Computed values

With r2SCAN+D3(BJ)-ATM+SOC, we obtain for Ta8Ag (I4/mmm) a density of states within about 0.2 eV of the Fermi level of 0.821 states/eV per atom.
With N12-SX, we obtain for Ba2 H5 Ir1 (I4mm) a volume of 16.3 Å³/atom.
With TASK, we obtain for Au2 In2 S3 Se1 (Cm) a mean electron mass of 0.79 m_e.
Calculations on Ni2 Si2 Zr1 (Fmmm) with HISS yield a theoretical band gap of 0.00 eV.
Calculations on Br1 H1 I1 Sc1 (P63mc) (in the unit cell of YHBrI) with HSE06+D3 yield a theoretical band gap of 3.19 eV.
Calculations on Y6Pb3O2 (I4/mmm) with HSE06 hybrid DFT yield a density of states within about 0.4 eV of the Fermi level of 0.430 states/eV per atom.
With DFT-LDA, we obtain for Li2 Na1 Rb1 S2 (P4mm) a theoretical smallest direct gap of 2.480 eV.
With DFT-LDA, we obtain for Cl1 F1 I2 O4 Tl4 (Fmm2) a theoretical band gap of 0.00 eV.
With DFT (PBEsol), we obtain for NaAlSbH (P63mc) a volume of 21.9 Å³/atom.
With HSE06+D3(BJ), we obtain for Hf1 Pt3 S8 (P-3m1) (+3% equibiaxial strain in (0001)) (remark: without LO-TO splitting) a top optical phonon of 355 cm-1.
With r2SCAN meta-GGA, we obtain for O4 Sn1 Zr1 (P212121) a mean electronic relative permittivity of 4.901 and a long-wavelength refractive index (mean over directions) of 2.214.
Calculations on In2 Li1 P1 S2 (I-4m2) with DFT (PBEsol) yield a theoretical band gap of 1.17 eV.
With DFT (PBEsol), we obtain for Mn1 Sn1 Zn1 (P4/nmm) (remark: not the ground state) a lowest optical phonon at the zone centre (negative if imaginary) of 86.30 cm⁻¹.
With HSE06 hybrid DFT, we obtain for F6 K1 Li1 Pd1 (P312) (remark: doubtful) a hole mass (harmonic mean over directions) of 6.886 m_e.
Calculations on Hg1 I6 Mg2 (C2/m) with rVV10 yield a lowest optical phonon at the zone centre (negative if imaginary) of 27.49 cm⁻¹.
With DFT (PBEsol), we obtain for NaLaAuBi (F-43m) a bulk modulus of 51 GPa.
With HSE06 hybrid DFT, we obtain for Ag3 Ba2 Ga1 (Pmm2) a density of states within about 0.2 eV of the Fermi level of 0.571 states/eV per atom.
With B3PW91, we obtain for La4O4TeS (Cmmm) (+1.6% biaxial strain in the (100) plane) a theoretical smallest direct gap of 3.724 eV.
With PBEsol+DMFT, we obtain for Pt4 Ti3 (I4/mmm) (in the unit cell of Ti3Cu4) a largest lasting moment of a d shell in the paramagnet of 0.109 μB, a largest instantaneous moment of a d shell of 1.609 μB and a mass enhancement of the quasiparticles of 1.084.
Calculations on Ba1 Ca1 Se4 Ti1 (P4/nbm) with HSE06 hybrid DFT yield a theoretical band gap of 2.80 eV.
Calculations on As1 In3 S3 (Cm) (+3% uniaxial strain parallel to [001]) with HSE06 hybrid DFT yield a lattice constant a of 13.74 Å, a lattice constant b of 4.055 Å, a lattice constant c of 7.381 Å, a density of 4.221 g/cm³, a mean distance to the nearest neighbour of 2.476 Å and a shortest distance from In to its first shell of neighbours of 2.397 Å.
Calculations on Ge2 Ir2 Sr1 (Fmmm) with r2SCAN meta-GGA yield a lattice constant a of 5.935 Å, a lattice constant b of 5.938 Å, a lattice constant c of 10.81 Å, a density of 10.77 g/cm³, a mean distance to the nearest neighbour of 2.626 Å and a mean distance from Sr to its 16 nearest neighbours of 3.356 Å.
With DFT (PBEsol), we obtain for La3 P2 S1 (P-3m1) (remark: without LO-TO splitting) a top optical phonon of 267 cm-1.
With DFT (PBEsol), we obtain for Se1 Te1 Y2 (R3m) (+1.5% strain along the [11-20] axis, no transverse cell relaxation) a density of states within about 0.2 eV of the Fermi level of 0.198 states/eV per atom, an energy relative to the unstrained cell of 2.053 meV/atom and a uniaxial stress, positive in tension of 1.709 GPa.